Relaxed structures from a DFT study of Ge on Ga's site next to Li on Ga's site in GaN (P63mc)

They can include metastable forms and reference structures, such as a clean host or a free molecule. Learned potentials proposed many of the starting structures, and made any amorphous part.

A periodic cell (Ga148GeLiN150, charge +1, net moment 2 μB), relaxed in HSE06:
300
Lattice="15.9242 0 0 -7.9621 13.7908 0 0 0 15.534" pbc="T T T"
Ga 3.188 1.849 0.004
Ga -1.61 4.604 0.001
Ga 1.614 4.603 0.005
Ga 0 7.359 0
Ga 4.79 10.047 0.014
Ga 1.591 10.111 0
Ga -3.187 12.872 0
Ga -0.011 12.877 -0.001
Ga 3.143 12.913 0.021
N 0.004 1.848 1.877
N 6.368 1.838 1.949
N -1.592 4.598 1.949
N 3.185 7.349 1.949
N -3.184 7.355 1.949
N -4.777 10.114 1.949
N -6.364 12.873 1.949
N 3.182 1.84 1.95
N 9.555 1.839 1.95
N 12.733 1.852 1.95
N 1.597 4.598 1.951
N 4.777 4.594 1.951
N 7.961 4.594 1.95
N 11.143 4.6 1.951
N 9.555 7.348 1.951
N 0.002 7.355 1.951
N 6.37 7.35 1.952
N -1.591 10.114 1.95
N 1.595 10.114 1.951
N 4.778 10.099 1.954
N 7.967 10.097 1.953
N -3.182 12.874 1.951
N -0.002 12.873 1.95
N 3.177 12.878 1.957
N 6.37 12.867 2.168
Ga 1.608 0.91 2.583
Ga 4.782 0.918 2.59
Ga 7.96 0.921 2.588
Ga 11.142 0.929 2.597
Ga 14.317 0.973 2.585
Ga 0.004 3.706 2.584
Ga 3.191 3.679 2.594
Ga 6.371 3.676 2.589
Ga 9.552 3.68 2.589
Ga 12.73 3.693 2.592
Ga -1.594 6.444 2.589
Ga 1.592 6.44 2.592
Ga 4.78 6.432 2.59
Ga 7.964 6.431 2.589
Ga 11.147 6.437 2.589
Ga -3.184 9.195 2.586
Ga -0.002 9.195 2.589
Ga 3.177 9.181 2.592
Ga 6.379 9.183 2.595
Ga 9.562 9.182 2.587
Ga -4.766 11.948 2.586
Ga 1.578 11.949 2.594
Ga 4.722 11.915 2.599
Ga 8.014 11.911 2.594
Ga -1.593 11.951 2.589
N 1.586 0.923 4.527
N 4.775 0.919 4.54
N 7.962 0.919 4.54
N 11.148 0.921 4.544
N 14.338 0.928 4.53
N 0 3.672 4.527
N 3.184 3.677 4.541
N 6.369 3.676 4.541
N 9.555 3.677 4.541
N 12.739 3.68 4.54
N -1.591 6.435 4.539
N 1.591 6.434 4.541
N 4.776 6.434 4.541
N 7.963 6.434 4.541
N 11.149 6.436 4.541
N -3.184 9.194 4.539
N 0 9.194 4.54
N 3.184 9.192 4.541
N 6.37 9.191 4.545
N 9.557 9.192 4.54
N 4.773 11.949 4.545
N 7.967 11.948 4.545
N -4.777 11.953 4.538
N -1.593 11.952 4.54
N 1.592 11.952 4.542
Ga 0.006 1.843 5.185
Ga 3.186 1.84 5.176
Ga 6.369 1.839 5.178
Ga 9.551 1.841 5.18
Ga 12.735 1.846 5.18
Ga -1.593 4.599 5.177
Ga 1.594 4.597 5.177
Ga 4.779 4.596 5.179
Ga 7.962 4.596 5.178
Ga 11.144 4.6 5.18
Ga 6.371 7.349 5.179
Ga -3.185 7.356 5.178
Ga -0.001 7.356 5.179
Ga 3.185 7.351 5.18
Ga 9.555 7.353 5.178
Ga -4.776 10.112 5.177
Ga -1.593 10.113 5.177
Ga 1.591 10.112 5.179
Ga 4.778 10.103 5.184
Ga 7.966 10.103 5.182
Ga -6.364 12.873 5.178
Ga -3.184 12.871 5.178
Ga -0.003 12.873 5.179
Ga 3.177 12.875 5.184
Ga 6.373 12.87 5.173
N -0.001 1.839 7.13
N 3.182 1.837 7.127
N 6.368 1.838 7.13
N 9.554 1.839 7.13
N 12.742 1.839 7.128
N -1.591 4.596 7.127
N 1.591 4.595 7.128
N 4.776 4.595 7.131
N 7.962 4.596 7.13
N 11.148 4.596 7.131
N -3.184 7.355 7.13
N 0 7.355 7.13
N 3.184 7.353 7.13
N 6.369 7.353 7.129
N 9.554 7.355 7.13
N -4.778 10.114 7.129
N -1.593 10.113 7.129
N 1.592 10.113 7.129
N 4.777 10.113 7.133
N 7.963 10.114 7.131
N -6.371 12.873 7.128
N -3.187 12.871 7.13
N -0.001 12.872 7.13
N 3.185 12.872 7.133
N 6.369 12.873 7.123
Ga 1.594 0.918 7.768
Ga 4.776 0.919 7.766
Ga 7.961 0.919 7.766
Ga 11.146 0.922 7.765
Ga 14.33 0.918 7.768
Ga -0.001 3.68 7.767
Ga 3.184 3.676 7.766
Ga 6.37 3.677 7.766
Ga 9.554 3.678 7.766
Ga 12.74 3.679 7.767
Ga -1.593 6.437 7.766
Ga 1.591 6.435 7.766
Ga 4.777 6.434 7.766
Ga 7.963 6.434 7.766
Ga 11.147 6.437 7.766
Ga -3.185 9.194 7.766
Ga -0.002 9.194 7.766
Ga 3.182 9.192 7.765
Ga 6.372 9.19 7.765
Ga 9.556 9.193 7.767
Ga -4.778 11.951 7.767
Ga -1.594 11.951 7.766
Ga 1.589 11.951 7.765
Ga 4.779 11.952 7.767
Ga 7.962 11.952 7.767
N 1.591 0.918 9.72
N 4.774 0.92 9.72
N 7.961 0.919 9.719
N 11.148 0.923 9.717
N 14.331 0.918 9.72
N -0.001 3.678 9.72
N 3.183 3.676 9.721
N 6.369 3.676 9.719
N 9.554 3.677 9.719
N 12.741 3.677 9.721
N -1.593 6.435 9.72
N 1.591 6.434 9.72
N 4.777 6.434 9.719
N 7.962 6.434 9.718
N 11.147 6.436 9.718
N -3.186 9.195 9.719
N -0.001 9.194 9.719
N 3.182 9.191 9.717
N 6.371 9.191 9.715
N 9.554 9.194 9.718
N -4.781 11.953 9.72
N -1.595 11.952 9.719
N 1.59 11.951 9.717
N 4.78 11.953 9.723
N 7.959 11.954 9.721
Ga -0.001 1.839 10.345
Ga 4.779 10.105 10.341
Ga 3.18 12.875 10.341
Ga 3.184 1.837 10.355
Ga 6.368 1.838 10.353
Ga 9.553 1.84 10.353
Ga 12.739 1.84 10.356
Ga -1.594 4.598 10.355
Ga 1.592 4.597 10.353
Ga 4.778 4.596 10.352
Ga 7.962 4.597 10.353
Ga 11.145 4.599 10.353
Ga -3.187 7.356 10.354
Ga -0.001 7.356 10.352
Ga 3.185 7.352 10.352
Ga 6.371 7.352 10.352
Ga 9.554 7.356 10.354
Ga -4.779 10.113 10.356
Ga -1.594 10.113 10.353
Ga 1.591 10.112 10.351
Ga 7.962 10.112 10.356
Ga -6.373 12.869 10.359
Ga -3.188 12.87 10.354
Ga -0.003 12.872 10.352
Ga 6.373 12.874 10.362
N 0 1.841 12.3
N 3.179 1.837 12.316
N 6.367 1.837 12.308
N 9.554 1.839 12.308
N 12.741 1.84 12.312
N -1.589 4.596 12.316
N 1.59 4.595 12.314
N 4.776 4.594 12.307
N 7.961 4.595 12.306
N 11.146 4.598 12.306
N -3.184 7.356 12.308
N 0 7.356 12.307
N 3.184 7.352 12.307
N 6.369 7.35 12.306
N 9.554 7.354 12.306
N -4.78 10.116 12.31
N -1.593 10.114 12.307
N 1.593 10.114 12.307
N 4.778 10.103 12.296
N 7.959 10.111 12.304
N -6.376 12.876 12.315
N -3.188 12.871 12.308
N -0.002 12.872 12.307
N 3.178 12.876 12.297
N 6.37 12.88 12.329
Ga 1.583 0.92 12.924
Ga 4.776 0.916 12.94
Ga 7.961 0.92 12.94
Ga 11.147 0.923 12.937
Ga 0 3.674 12.924
Ga 3.187 3.678 12.94
Ga 6.37 3.676 12.94
Ga 9.554 3.68 12.94
Ga 12.734 3.682 12.943
Ga -1.593 6.44 12.94
Ga 1.591 6.438 12.938
Ga 4.779 6.433 12.94
Ga 7.964 6.434 12.941
Ga 11.145 6.438 12.941
Ga -3.187 9.196 12.942
Ga -0.002 9.196 12.94
Ga 3.184 9.19 12.934
Ga 6.375 9.188 12.938
Ga 9.551 9.193 12.946
Ga 4.775 11.948 12.878
Ga -4.781 11.953 12.945
Ga -1.595 11.952 12.939
Ga 1.589 11.952 12.934
Ga 14.335 0.934 12.959
Ga 7.963 11.941 12.985
N 4.596 11.842 14.828
N 4.762 0.921 14.897
N 7.963 0.921 14.896
N 11.162 0.932 14.897
N 1.529 0.957 14.919
N 14.377 1.039 14.906
N 0.014 3.635 14.919
N 3.186 3.677 14.896
N 6.369 3.674 14.895
N 9.554 3.679 14.894
N 12.73 3.698 14.897
N -1.584 6.431 14.896
N 1.586 6.428 14.894
N 4.777 6.43 14.896
N 7.965 6.429 14.895
N 11.15 6.438 14.894
N -3.183 9.196 14.896
N 0.002 9.195 14.896
N 3.178 9.182 14.893
N 6.376 9.178 14.895
N 9.561 9.178 14.897
N 7.992 11.91 14.898
N -4.777 11.967 14.899
N -1.593 11.954 14.895
N 1.59 11.952 14.893
Li 6.448 12.943 15.38
Ge -0.021 1.844 15.514
Ga 6.366 1.839 15.531
Ga 9.553 1.849 15.531
Ga 12.749 1.863 15.531
Ga 4.784 4.595 15.532
Ga 7.962 4.594 15.531
Ga 11.139 4.608 15.532
Ga 3.185 7.34 15.532
Ga 6.377 7.342 15.532
Ga -3.186 7.357 15.529
Ga 9.557 7.352 15.531
Ga -4.783 10.115 15.526
Ga -1.594 10.114 15.531
Ga 7.969 10.121 15.524
Ga -6.407 12.84 15.528

A periodic cell (Ga148GeLiN150, net moment 1 μB), relaxed in HSE06:
300
Lattice="15.9242 0 0 -7.9621 13.7908 0 0 0 15.534" pbc="T T T"
Ge 0 1.825 0.026
Ga 6.368 1.839 0
Ga 9.555 1.839 0
Ga 3.193 1.855 0.009
Ga 12.73 1.855 0.009
Ga 4.778 4.597 0.007
Ga 7.962 4.595 0
Ga 11.146 4.597 0.007
Ga -3.178 7.349 0.007
Ga 0 7.349 0.007
Ga 3.178 7.349 0.007
Ga 6.367 7.353 0.001
Ga 9.557 7.353 0.001
Ga -4.776 10.112 0
Ga -1.591 10.111 0.001
Ga 1.591 10.111 0.001
Ga 4.775 10.112 0
Ga 7.962 10.107 0.001
Ga -6.375 12.858 0.012
Ga -3.184 12.87 0.003
Ga 0 12.87 0
Ga 3.183 12.87 0.003
Ga 6.374 12.858 0.012
Ga -1.611 4.597 0.057
Ga 1.61 4.597 0.057
N 0 1.739 1.853
N 3.189 1.837 1.95
N 6.371 1.836 1.951
N 9.553 1.836 1.951
N 12.735 1.837 1.95
N -1.656 4.628 1.951
N 1.655 4.628 1.951
N 4.797 4.594 1.954
N 7.962 4.596 1.951
N 11.127 4.594 1.954
N -3.191 7.371 1.954
N 0 7.36 1.954
N 3.19 7.371 1.954
N 6.37 7.356 1.952
N 9.553 7.356 1.952
N -4.777 10.115 1.951
N -1.591 10.117 1.953
N 1.591 10.117 1.953
N 4.777 10.115 1.951
N 7.962 10.113 1.952
N -6.36 12.858 1.953
N -3.182 12.871 1.953
N 0 12.871 1.951
N 3.182 12.871 1.953
N 6.359 12.858 1.953
Li 0 3.681 2.363
Ga 1.587 0.925 2.563
Ga 4.777 0.92 2.587
Ga 7.962 0.918 2.587
Ga 11.147 0.92 2.587
Ga 14.336 0.925 2.563
Ga 3.168 3.695 2.577
Ga 6.373 3.677 2.587
Ga 9.551 3.677 2.587
Ga 12.756 3.695 2.577
Ga -1.591 6.41 2.574
Ga 1.591 6.41 2.574
Ga 4.771 6.434 2.582
Ga 7.962 6.435 2.586
Ga 11.152 6.434 2.582
Ga -3.184 9.195 2.586
Ga 0 9.188 2.587
Ga 3.184 9.195 2.586
Ga 6.368 9.193 2.586
Ga 9.556 9.193 2.586
Ga -4.772 11.948 2.588
Ga 4.771 11.948 2.588
Ga -1.591 11.951 2.588
Ga 1.59 11.951 2.588
Ga 7.962 11.952 2.586
N 1.591 0.918 4.522
N 4.776 0.92 4.541
N 7.962 0.919 4.541
N 11.147 0.92 4.541
N 14.332 0.918 4.522
N 3.198 3.677 4.542
N 6.374 3.675 4.542
N 9.549 3.675 4.542
N 12.726 3.677 4.542
N 4.778 6.437 4.54
N 7.962 6.436 4.541
N 11.146 6.437 4.54
N -1.597 6.45 4.542
N 1.597 6.45 4.542
N -3.187 9.202 4.542
N 0 9.197 4.543
N 3.186 9.202 4.542
N 6.369 9.196 4.541
N 9.554 9.196 4.541
N -4.775 11.953 4.542
N -1.592 11.954 4.542
N 1.591 11.954 4.542
N 4.774 11.953 4.542
N 7.962 11.953 4.539
N 0 3.683 4.789
Ga 0 1.783 5.183
Ga 3.185 1.842 5.17
Ga 6.37 1.839 5.176
Ga 9.554 1.839 5.176
Ga 12.739 1.842 5.17
Ga -1.649 4.633 5.175
Ga 1.648 4.633 5.175
Ga 4.787 4.598 5.173
Ga 7.962 4.598 5.177
Ga 11.136 4.598 5.173
Ga -3.189 7.365 5.172
Ga 0 7.357 5.173
Ga 3.189 7.365 5.172
Ga 6.37 7.356 5.174
Ga 9.554 7.356 5.174
Ga -4.778 10.114 5.177
Ga -1.592 10.115 5.176
Ga 1.591 10.115 5.176
Ga 4.777 10.114 5.177
Ga 7.962 10.113 5.175
Ga -6.367 12.868 5.169
Ga -3.183 12.872 5.177
Ga 0 12.872 5.177
Ga 3.183 12.872 5.177
Ga 6.366 12.868 5.169
N 0 1.832 7.136
N 3.184 1.838 7.127
N 6.37 1.839 7.131
N 9.554 1.839 7.131
N 12.74 1.838 7.127
N -1.6 4.602 7.135
N 1.599 4.602 7.135
N 4.779 4.598 7.13
N 7.962 4.598 7.131
N 11.144 4.598 7.13
N -3.187 7.358 7.13
N 0 7.357 7.131
N 3.187 7.358 7.13
N 6.37 7.357 7.129
N 9.554 7.357 7.129
N -4.779 10.115 7.131
N -1.593 10.115 7.131
N 1.593 10.115 7.131
N 4.778 10.115 7.131
N 7.962 10.115 7.13
N -6.37 12.873 7.125
N -3.185 12.872 7.131
N 0 12.872 7.131
N 3.185 12.872 7.131
N 6.369 12.873 7.125
Ga 1.599 0.916 7.767
Ga 4.778 0.92 7.764
Ga 7.962 0.92 7.766
Ga 11.146 0.92 7.764
Ga 14.324 0.916 7.767
Ga 0 3.683 7.757
Ga 3.191 3.676 7.767
Ga 6.371 3.678 7.766
Ga 9.553 3.678 7.766
Ga 12.733 3.676 7.767
Ga -1.594 6.444 7.768
Ga 1.593 6.444 7.767
Ga 4.778 6.437 7.764
Ga 7.962 6.437 7.765
Ga 11.146 6.437 7.764
Ga -3.186 9.196 7.766
Ga 0 9.196 7.765
Ga 3.185 9.196 7.766
Ga 6.37 9.194 7.765
Ga 9.554 9.194 7.765
Ga -4.777 11.952 7.764
Ga -1.592 11.952 7.766
Ga 1.592 11.952 7.766
Ga 4.777 11.952 7.764
Ga 7.962 11.953 7.762
N 1.593 0.919 9.72
N 4.776 0.92 9.719
N 7.962 0.919 9.72
N 11.147 0.92 9.719
N 14.33 0.919 9.72
N 0 3.679 9.712
N 3.184 3.677 9.721
N 6.369 3.677 9.719
N 9.554 3.677 9.719
N 12.739 3.677 9.721
N -1.593 6.435 9.721
N 1.592 6.435 9.721
N 4.777 6.436 9.718
N 7.962 6.436 9.719
N 11.147 6.436 9.718
N -3.185 9.194 9.72
N 0 9.194 9.718
N 3.185 9.194 9.72
N 6.369 9.194 9.719
N 9.554 9.194 9.719
N -4.779 11.953 9.719
N -1.593 11.952 9.719
N 1.592 11.952 9.719
N 4.778 11.953 9.719
N 7.962 11.953 9.719
Ga 0 1.842 10.342
Ga 3.187 1.839 10.354
Ga 6.37 1.839 10.354
Ga 9.554 1.839 10.354
Ga 12.737 1.839 10.354
Ga -1.591 4.597 10.355
Ga 1.591 4.597 10.355
Ga 4.778 4.598 10.355
Ga 7.962 4.598 10.355
Ga 11.145 4.598 10.355
Ga -3.186 7.355 10.356
Ga 0 7.356 10.356
Ga 3.185 7.355 10.356
Ga 6.369 7.355 10.355
Ga 9.554 7.355 10.355
Ga -4.777 10.112 10.355
Ga -1.592 10.113 10.355
Ga 1.592 10.113 10.355
Ga 4.777 10.112 10.355
Ga 7.962 10.112 10.354
Ga -6.37 12.87 10.354
Ga -3.184 12.871 10.353
Ga 0 12.871 10.355
Ga 3.184 12.871 10.353
Ga 6.369 12.87 10.354
N 0 1.839 12.298
N 3.181 1.837 12.311
N 6.368 1.838 12.308
N 9.555 1.838 12.308
N 12.742 1.837 12.311
N -1.587 4.591 12.312
N 1.586 4.591 12.312
N 4.776 4.596 12.306
N 7.962 4.596 12.308
N 11.148 4.596 12.306
N -3.184 7.353 12.308
N 0 7.354 12.306
N 3.183 7.353 12.308
N 6.369 7.354 12.308
N 9.555 7.354 12.308
N -4.777 10.114 12.308
N -1.592 10.112 12.308
N 1.592 10.112 12.308
N 4.777 10.114 12.308
N 7.962 10.114 12.308
N -6.371 12.874 12.312
N -3.185 12.871 12.307
N 0 12.871 12.308
N 3.184 12.871 12.307
N 6.37 12.874 12.312
Ga 1.588 0.923 12.923
Ga 4.778 0.918 12.943
Ga 7.962 0.919 12.943
Ga 11.146 0.918 12.943
Ga 14.336 0.923 12.923
Ga 0 3.671 12.946
Ga 3.184 3.68 12.947
Ga 6.369 3.678 12.945
Ga 9.555 3.678 12.945
Ga 12.739 3.68 12.947
Ga -1.59 6.433 12.948
Ga 1.59 6.433 12.948
Ga 4.775 6.435 12.947
Ga 7.962 6.435 12.945
Ga 11.148 6.435 12.947
Ga -3.183 9.191 12.945
Ga 0 9.191 12.946
Ga 3.183 9.191 12.945
Ga 6.369 9.192 12.944
Ga 9.555 9.192 12.944
Ga 7.962 11.949 12.944
Ga -4.775 11.951 12.942
Ga -1.592 11.95 12.944
Ga 1.591 11.95 12.944
Ga 4.774 11.951 12.942
N 1.541 0.947 14.903
N 4.765 0.917 14.896
N 7.962 0.918 14.896
N 11.159 0.917 14.896
N 14.382 0.947 14.903
N 0 3.601 14.925
N 3.186 3.674 14.89
N 6.369 3.675 14.895
N 9.554 3.675 14.895
N 12.737 3.674 14.89
N -1.584 6.423 14.892
N 1.584 6.423 14.892
N 4.774 6.434 14.898
N 7.962 6.435 14.897
N 11.149 6.434 14.898
N -3.184 9.193 14.896
N 0 9.191 14.897
N 3.184 9.193 14.896
N 6.369 9.195 14.896
N 9.555 9.195 14.896
N -4.783 11.962 14.895
N -1.594 11.952 14.896
N 1.593 11.952 14.896
N 4.782 11.962 14.895
N 7.962 11.953 14.897

A periodic cell (Ga148GeLiN150, charge -1), relaxed in HSE06:
300
Lattice="15.9242 0 0 -7.9621 13.7908 0 0 0 15.534" pbc="T T T"
Ge 0 1.834 0.031
Ga 6.366 1.84 0.002
Ga 9.556 1.84 0.002
Ga 3.19 1.858 0.01
Ga 12.734 1.858 0.01
Ga 4.772 4.595 0.01
Ga 7.962 4.595 0.004
Ga 11.151 4.595 0.01
Ga -3.174 7.346 0.009
Ga -0.001 7.346 0.007
Ga 3.173 7.346 0.009
Ga 6.365 7.353 0.004
Ga 9.558 7.353 0.004
Ga -4.776 10.113 0.003
Ga -1.592 10.11 0.004
Ga 1.59 10.11 0.003
Ga 4.775 10.113 0.003
Ga 7.961 10.109 0.004
Ga -6.376 12.865 0.016
Ga -3.185 12.872 0.006
Ga -0.001 12.87 0.002
Ga 3.184 12.872 0.006
Ga 6.375 12.865 0.016
Ga -1.605 4.595 0.056
Ga 1.604 4.595 0.055
N -0.001 1.733 1.845
N 3.188 1.837 1.949
N 12.735 1.838 1.949
N -1.665 4.635 1.929
N 1.663 4.635 1.929
N 6.37 1.836 1.953
N 9.553 1.836 1.953
N 4.797 4.593 1.955
N 7.961 4.595 1.954
N 11.126 4.593 1.955
N -3.191 7.373 1.954
N -0.001 7.36 1.951
N 3.189 7.373 1.954
N 6.37 7.356 1.954
N 9.553 7.356 1.954
N -4.778 10.116 1.953
N -1.592 10.117 1.954
N 1.59 10.117 1.954
N 4.776 10.116 1.953
N 7.961 10.114 1.954
N -6.36 12.86 1.955
N -3.182 12.871 1.955
N -0.001 12.872 1.953
N 3.181 12.872 1.955
N 6.358 12.86 1.955
Ga 1.579 0.936 2.574
Ga 4.772 0.924 2.59
Ga 7.962 0.919 2.59
Ga 11.151 0.924 2.59
Ga 14.344 0.936 2.574
Li -0.001 3.699 2.587
Ga 3.154 3.699 2.584
Ga 6.369 3.678 2.591
Ga 9.554 3.678 2.591
Ga 12.769 3.699 2.584
Ga -1.588 6.399 2.58
Ga 1.587 6.399 2.58
Ga 4.767 6.432 2.583
Ga 7.962 6.434 2.588
Ga 11.156 6.431 2.583
Ga -3.184 9.193 2.59
Ga -0.001 9.183 2.589
Ga 3.183 9.193 2.59
Ga 6.367 9.193 2.589
Ga 9.556 9.193 2.589
Ga -4.775 11.951 2.593
Ga -1.592 11.951 2.591
Ga 1.591 11.951 2.591
Ga 4.773 11.951 2.593
Ga 7.961 11.957 2.589
N 1.587 0.919 4.527
N 4.776 0.919 4.543
N 7.961 0.919 4.544
N 11.147 0.919 4.543
N 14.336 0.919 4.527
N 3.191 3.678 4.544
N 6.372 3.677 4.546
N 9.551 3.677 4.546
N 12.732 3.678 4.544
N -1.596 6.441 4.543
N 1.595 6.441 4.543
N 4.778 6.437 4.541
N 7.962 6.436 4.543
N 11.145 6.437 4.541
N -3.187 9.198 4.545
N -0.001 9.196 4.544
N 3.186 9.198 4.545
N 6.369 9.195 4.543
N 9.554 9.195 4.543
N -4.778 11.952 4.545
N -1.593 11.953 4.545
N 1.592 11.953 4.545
N 4.776 11.952 4.545
N 7.962 11.951 4.541
N -0.001 3.674 4.62
Ga -1.562 4.58 5.149
Ga 1.56 4.58 5.149
Ga 3.175 1.846 5.166
Ga 6.367 1.84 5.176
Ga 9.556 1.84 5.176
Ga 12.748 1.846 5.166
Ga -0.001 1.878 5.161
Ga 4.77 4.595 5.173
Ga 7.961 4.597 5.178
Ga 11.153 4.595 5.173
Ga -3.178 7.35 5.171
Ga -0.001 7.345 5.168
Ga 3.177 7.35 5.171
Ga 6.367 7.354 5.174
Ga 9.557 7.353 5.174
Ga -4.777 10.114 5.178
Ga -1.592 10.111 5.176
Ga 1.591 10.111 5.176
Ga 4.776 10.114 5.178
Ga 7.962 10.115 5.176
Ga -6.372 12.882 5.17
Ga -3.186 12.873 5.177
Ga -0.001 12.872 5.178
Ga 3.185 12.873 5.177
Ga 6.371 12.881 5.17
N -0.001 1.823 7.143
N 3.184 1.837 7.128
N 6.37 1.838 7.132
N 9.553 1.838 7.132
N 12.739 1.837 7.128
N -1.606 4.604 7.138
N 1.605 4.604 7.138
N 4.781 4.597 7.132
N 7.961 4.598 7.133
N 11.142 4.597 7.132
N -3.189 7.359 7.131
N -0.001 7.357 7.131
N 3.187 7.359 7.131
N 6.37 7.356 7.131
N 9.553 7.356 7.131
N -4.779 10.114 7.133
N -1.593 10.115 7.132
N 1.592 10.115 7.132
N 4.777 10.114 7.133
N 7.961 10.113 7.132
N -6.369 12.869 7.128
N -3.185 12.871 7.133
N -0.001 12.872 7.133
N 3.184 12.871 7.133
N 6.368 12.869 7.128
Ga -0.001 3.681 7.728
Ga 1.59 0.92 7.761
Ga 4.773 0.922 7.762
Ga 7.961 0.92 7.766
Ga 11.15 0.921 7.762
Ga 14.333 0.92 7.761
Ga 3.181 3.681 7.759
Ga 6.368 3.679 7.764
Ga 9.555 3.679 7.764
Ga 12.742 3.681 7.759
Ga -1.594 6.432 7.759
Ga 1.593 6.432 7.759
Ga 4.775 6.435 7.762
Ga 7.961 6.436 7.765
Ga 11.148 6.436 7.762
Ga -3.185 9.193 7.764
Ga -0.001 9.19 7.762
Ga 3.184 9.193 7.764
Ga 6.369 9.193 7.765
Ga 9.554 9.193 7.765
Ga -4.779 11.953 7.764
Ga -1.593 11.951 7.766
Ga 1.592 11.951 7.766
Ga 4.778 11.953 7.764
Ga 7.961 11.954 7.761
N 1.596 0.916 9.721
N 4.778 0.919 9.719
N 7.961 0.919 9.721
N 11.145 0.919 9.719
N 14.327 0.916 9.721
N -0.001 3.678 9.705
N 3.187 3.675 9.721
N 6.37 3.677 9.72
N 9.553 3.677 9.72
N 12.736 3.676 9.721
N -1.594 6.438 9.72
N 1.593 6.438 9.72
N 4.778 6.436 9.719
N 7.961 6.436 9.721
N 11.145 6.436 9.719
N -3.186 9.195 9.72
N -0.001 9.196 9.718
N 3.185 9.195 9.72
N 6.369 9.194 9.721
N 9.554 9.194 9.721
N -4.778 11.952 9.721
N -1.593 11.952 9.721
N 1.592 11.952 9.721
N 4.777 11.951 9.721
N 7.961 11.952 9.72
Ga -0.001 1.844 10.331
Ga -1.589 4.595 10.344
Ga 1.588 4.595 10.344
Ga 3.185 1.839 10.351
Ga 6.369 1.839 10.354
Ga 9.554 1.839 10.354
Ga 12.738 1.84 10.351
Ga 4.776 4.597 10.352
Ga 7.961 4.597 10.355
Ga 11.147 4.597 10.353
Ga -3.184 7.354 10.354
Ga -0.001 7.355 10.351
Ga 3.183 7.354 10.354
Ga 6.368 7.354 10.356
Ga 9.555 7.354 10.356
Ga -4.777 10.112 10.355
Ga -1.592 10.112 10.355
Ga 1.591 10.112 10.355
Ga 4.776 10.112 10.355
Ga 7.961 10.113 10.355
Ga -6.37 12.871 10.353
Ga -3.185 12.871 10.354
Ga -0.001 12.871 10.355
Ga 3.184 12.871 10.353
Ga 6.369 12.871 10.353
N -0.001 1.837 12.291
N 3.182 1.836 12.309
N 6.368 1.838 12.309
N 9.555 1.838 12.309
N 12.741 1.836 12.309
N -1.588 4.592 12.305
N 1.586 4.592 12.304
N 4.777 4.597 12.305
N 7.962 4.597 12.309
N 11.146 4.597 12.305
N -3.186 7.354 12.306
N -0.001 7.356 12.301
N 3.184 7.354 12.306
N 6.369 7.355 12.31
N 9.554 7.355 12.31
N -4.778 10.114 12.31
N -1.593 10.113 12.308
N 1.592 10.113 12.308
N 4.777 10.114 12.31
N 7.961 10.114 12.31
N -6.371 12.873 12.313
N -3.185 12.871 12.308
N -0.001 12.871 12.309
N 3.184 12.871 12.308
N 6.37 12.873 12.313
Ga 1.586 0.925 12.922
Ga 4.776 0.919 12.944
Ga 7.961 0.919 12.945
Ga 11.147 0.919 12.944
Ga 14.337 0.925 12.922
Ga -0.001 3.67 12.937
Ga 3.183 3.68 12.942
Ga 6.367 3.679 12.946
Ga 9.556 3.679 12.946
Ga 12.74 3.68 12.943
Ga -1.59 6.433 12.943
Ga 1.588 6.433 12.943
Ga 4.774 6.434 12.948
Ga 7.961 6.435 12.947
Ga 11.149 6.434 12.948
Ga -3.184 9.191 12.946
Ga -0.001 9.19 12.946
Ga 3.183 9.191 12.946
Ga 6.368 9.193 12.946
Ga 9.555 9.193 12.946
Ga 1.592 11.95 12.945
Ga -4.776 11.952 12.944
Ga -1.593 11.95 12.945
Ga 4.775 11.952 12.944
Ga 7.962 11.95 12.946
N 1.541 0.949 14.899
N 4.765 0.918 14.896
N 7.961 0.918 14.898
N 11.158 0.918 14.896
N 14.382 0.949 14.899
N -0.001 3.602 14.909
N 3.187 3.674 14.883
N 6.369 3.676 14.896
N 9.554 3.676 14.896
N 12.736 3.674 14.883
N -1.584 6.425 14.884
N 1.583 6.426 14.884
N 4.774 6.435 14.898
N 7.962 6.436 14.899
N 11.15 6.434 14.898
N -3.185 9.193 14.897
N -0.001 9.193 14.896
N 3.184 9.193 14.897
N 6.368 9.195 14.898
N 9.555 9.195 14.898
N -4.784 11.963 14.897
N -1.595 11.953 14.898
N 1.593 11.952 14.898
N 4.783 11.963 14.897
N 7.962 11.954 14.898
